Simulation summary

Formula; Space group; System; Theory; Remark; Formation energy E_f [eV]
tetragonal TaW7; P-4m2; neutral tungsten monovacancy (V_W) (site 3 of 3), 32-atom host supercell, W-rich regime; SOGGA11; doubtful: it includes the strain energy of another functional's geometry; 3.30
Co2Al2Ge; P-3m1; neutral Al-on-Ge antisite, 30-atom cell, from the pure elements; PET-OMat-S (machine-learned potential); -; -0.24
Ag2MoBr6; -; neutral silver monovacancy (V_Ag) in a sheet, 36-atom simulation cell, with respect to the elemental phases; DFT-PBEsol; -; 0.21
hexagonal CaYNi2As2; P6_3/mmc; neutral yttrium monovacancy (V_Y), 36-atom simulation cell, with respect to the elemental phases; DFT (r2SCAN); -; 4.91
hexagonal ScAuAl; P-62c; neutral aluminum monovacancy (V_Al), 36-atom simulation cell, with respect to the elemental phases; vdW-DF3-opt2; doubtful: it includes the strain energy of another functional's geometry; 2.05
tetragonal Ag6SnSb; P4/mmm; neutral antimony monovacancy (V_Sb), 32-atom simulation cell, with respect to the elemental phases; revTPSS; doubtful: it includes the strain energy of another functional's geometry; 1.74
cubic ScCu6O8; Fm-3m; neutral scandium monovacancy (V_Sc), 60-atom simulation cell, with respect to the elemental phases; hybrid DFT (HSE06); doubtful: it includes the strain energy of another functional's geometry; 12.15
tetragonal Ca2ZnGa4Al3; P-4m2; neutral gallium monovacancy (V_Ga) (site 3 of 3), 30-atom simulation cell, with respect to the elemental phases; hybrid DFT (HSE06); doubtful: it includes the strain energy of another functional's geometry; 1.38
trigonal ordered In0.25Ga0.75Sb; P3m1; neutral antisite gallium on the indium sublattice (Ga_In), 32-atom simulation cell, with respect to the elemental phases; PET-OMat-S (machine-learned potential); -; -0.16
Au6Cu; P4/mmm; neutral C interstitial, 28-atom cell, Cu-rich; SevenNet-l3i5 (machine-learned potential); -; 3.40
monoclinic Cd6S5Se; Cm; neutral sulfur self-interstitial (S_i), 24-atom simulation cell, with respect to the elemental phases; DFT (r2SCAN); -; 1.46
tetragonal HfZnGa6; P4/mmm; neutral antisite gallium on the hafnium sublattice (Ga_Hf), 32-atom simulation cell, with respect to the elemental phases; DFT-PBEsol; -; 2.09
triclinic In4Al3P6As; P1; neutral antisite arsenic on the phosphorus sublattice (As_P) (site 3 of 6), 28-atom simulation cell, with respect to the elemental phases; SCAN; doubtful: it includes the strain energy of another functional's geometry; 0.18
monoclinic In6N5As; Cm; neutral antisite arsenic on the nitrogen sublattice (As_N) (site 2 of 3), 36-atom simulation cell, with respect to the elemental phases; MACE-MPA-0 (machine-learned potential); -; 0.45
trigonal InAl3As3Sb; P3m1; neutral antisite arsenic on the indium sublattice (As_In), 32-atom simulation cell, with respect to the elemental phases; hybrid DFT (HSE06); -; 1.91
rhombohedral Pd3AuBi2Sb6; R-3; neutral antisite gold on the bismuth sublattice (Au_Bi), 48-atom simulation cell, with respect to the elemental phases; SevenNet-0 (machine-learned potential); -; 0.24